We ran RPBE on the (10-1) face of V2S3 (vanadium sulfide) [No. 11] and found that its E_ads of CO (RPBE) is -0.48 eV.